Task: estimate the r²SCAN-D4/SMD//B3LYP-D4 result for the solution-phase oxidation by HO2⁻ of the Ge–Si linkage in Ge(OH)F2–SiH3 (a cluster mimicking SiGe, with water as solvent) (3 further explicit waters, etchant at 1 mol/L, a second alternative to the lowest path found, multistep oxidation) (remark: this method missed its lab check; ωB97M-V's barriers for Ge and SiGe are far above those from measured etch rates).
Answer: Gibbs energy of activation at 25 °C taken as the largest increase from the reactants or any preceding minimum 111.7 kJ mol⁻¹

Q: What does LC-ωPBE-D3(BJ)/SMD//B3LYP-D4 give for Al–N bond cleavage in Al(OH)F(H2O)-NHAl(OH)2(H2O) (a cluster model of AlN) by H3PO4 in aqueous solution (explicit solvation by 3 further H2O, 1 mol dm⁻³ etchant, mechanism in which the metal first coordinates the new ligand) (remark: this method missed its lab check; rough, as its top isn't a saddle; the metal has fewer neighbors than in many solids, so may react far more easily than its film; the metal may hold too few waters; ωB97M-V's barriers on metals are below measured ones; forms with a further bridge, which can be much lower, were left out)?
A: The Gibbs energy of activation at 25 °C taken as the largest increase from the reactants or any preceding minimum is 68.3 kJ mol⁻¹ and the log10 of the per-bond transition state theory rate in s⁻¹ at 25 °C in 1 M etchant is 0.8.

Q: What does r²SCAN-D4/SMD//B3LYP-D4 give for the aqueous cleavage of the Si-O bond of SiF3-OGa(OH)2(H2O) (a cluster model of a silicate of Ga) by HF2⁻ (3 further explicit waters, etchant at 1 mol/L, associative path) (remark: this method missed its lab check; the metal has fewer neighbors than in many solids, so may react far more easily than its film; the metal may hold too few waters; forms with a further bridge, which can be much lower, were left out)?
A: The Gibbs energy of activation at 25 °C taken as the largest increase from the reactants or any preceding minimum is 48.7 kJ mol⁻¹ and the log10 of the per-bond transition state theory rate in s⁻¹ at 25 °C in 1 M etchant is 4.3.

Task: estimate the LC-ωPBE-D3(BJ)/SMD//B3LYP-D4 result for the aqueous cleavage of the Si-N bond of Si(CH3)2(NH2)-NHSiH3 (a cluster model of SiCN) by HO2⁻ (keeping its O-O bond) (3 further explicit waters, etchant at 1 mol/L, an alternative to the lowest path found, associative path) (remark: this method missed its lab check; ωB97M-V's Si-N barriers are far below those from measured etch rates).
Answer: Gibbs energy of activation at 25 °C taken as the largest increase from the reactants or any preceding minimum 84.6 kJ mol⁻¹

Q: What does LC-ωPBE-D3(BJ)/SMD//B3LYP-D4 give for the Ge–Ge bond-breaking reaction between OH⁻ and Ge(SiH3)2(OH)-GeH3, a cluster model for SiGe, in water (microsolvated by 3 extra waters, 1 mol/L etchant, associative route) (remark: this method missed its lab check; ωB97M-V's barriers for Ge and SiGe are far above those from measured etch rates)?
A: The Gibbs energy of activation at 25 °C taken as the largest increase from the reactants or any preceding minimum is 93.9 kJ mol⁻¹ and the log10 of the per-bond transition state theory rate in s⁻¹ at 25 °C in 1 M etchant is -3.7.

Q: What does r²SCAN-D4/SMD//B3LYP-D4 give for the aqueous cleavage of the Si-O bond of Si(OSiH3)3-OH (a cluster model of SiO2) by water (helped by HF) (3 further explicit waters, etchant at 1 mol/L, associative path) (remark: this method missed its lab check)?
A: The Gibbs energy of activation at 25 °C taken as the largest increase from the reactants or any preceding minimum is 71.5 kJ mol⁻¹ and the log10 of the per-bond transition state theory rate in s⁻¹ at 25 °C in 1 M etchant is 0.3.

Task: estimate the r²SCAN-D4/SMD//B3LYP-D4 result for Ge–Si bond cleavage in GeH(SiH3)2-SiH3 (a cluster model of SiGe) by aqueous F⁻ in the presence of NH4⁺ (1 M pre-complexed etchant, +3 explicit H2O, direct reaction, no adduct formed) (remark: this method missed its lab check; ωB97M-V's barriers for Ge and SiGe are far above those from measured etch rates).
Answer: Gibbs energy of activation at 25 °C taken as the largest increase from the reactants or any preceding minimum 183.0 kJ mol⁻¹ and per-bond log10 TST rate (rate in s⁻¹) for 1 M preassociated etchant at T = 25 °C -19.3

Q: What does ωB97M-V/SMD//B3LYP-D4 give for hydrolysis of the Si–O bond in SiF3-OTi(OH)3 (titanium silicate cluster model) by water in aqueous solution (associative route in pure H₂O, 3 explicit waters in addition to the reactants) (remark: this method missed its lab check; the vibrations don't confirm a saddle; the metal has fewer neighbors than in many solids, so may react far more easily than its film; the metal may hold too few waters; forms with a further bridge, which can be much lower, were left out)?
A: The Gibbs energy of activation at 25 °C taken as the largest increase from the reactants or any preceding minimum is 51.1 kJ mol⁻¹ and the per-bond log10 TST rate (rate in s⁻¹) in water alone at T = 25 °C is 3.8.

Task: estimate the r²SCAN-D4/SMD//B3LYP-D4 result for Al–N bond cleavage in AlCl2(H2O)-NHAl(OH)2(H2O) (a cluster model of AlN) by HF in aqueous solution (explicit solvation by 3 further H2O, 1 mol dm⁻³ etchant, mechanism in which the metal first coordinates the new ligand) (remark: this method missed its lab check; the metal has fewer neighbors than in many solids, so may react far more easily than its film; the metal may hold too few waters; ωB97M-V's barriers on metals are below measured ones; forms with a further bridge, which can be much lower, were left out).
Answer: Gibbs energy of activation at 25 °C taken as the largest increase from the reactants or any preceding minimum 57.0 kJ mol⁻¹ and log10 of the per-bond transition state theory rate in s⁻¹ at 25 °C in 1 M etchant 2.8

Task: estimate the DLPNO-CCSD(T)/CBS//B3LYP-D4 plus ωB97M-V/SMD solvation result for Si–N bond cleavage in SiF3-N(CH3)SiH3 (a cluster model of SiCN) by HF in aqueous solution (microsolvated by 3 extra waters, 1 mol/L etchant, associative route) (remark: this method missed its lab check; ωB97M-V's Si-N barriers are far below those from measured etch rates).
Answer: Gibbs energy of activation at 25 °C taken as the largest increase from the reactants or any preceding minimum 52.8 kJ mol⁻¹ and log10 of the per-bond transition state theory rate in s⁻¹ at 25 °C in 1 M etchant 3.5

Q: What does LC-ωPBE-D3(BJ)/SMD//B3LYP-D4 give for aqueous In-O scission with F⁻ as the etching species (InF2(H2O)-OIn(OH)2(H2O) cluster for In2O3) (3 additional explicit water molecules, 1 M etchant, alternative to the lowest pathway found, incoming group binds to the metal first) (remark: this method missed its lab check; the metal has fewer neighbors than in many solids, so may react far more easily than its film; the metal may hold too few waters; ωB97M-V's barriers on metals are below measured ones; forms with a further bridge, which can be much lower, were left out)?
A: The Gibbs energy of activation at 25 °C taken as the largest increase from the reactants or any preceding minimum is 58.9 kJ mol⁻¹.

Q: What does LC-ωPBE-D3(BJ)/SMD//B3LYP-D4 give for the aqueous cleavage of the Si-N bond of Si(NH2)F2-N(SiH3)2 (a cluster model of silicon nitride) by H2PO4⁻ (3 further explicit waters, etchant at 1 mol/L, associative path) (remark: this method missed its lab check; rough, as its top isn't a saddle; ωB97M-V's Si-N barriers are far below those from measured etch rates)?
A: The Gibbs energy of activation at 25 °C taken as the largest increase from the reactants or any preceding minimum is 31.7 kJ mol⁻¹ and the log10 of the per-bond transition state theory rate in s⁻¹ at 25 °C in 1 M etchant is 7.2.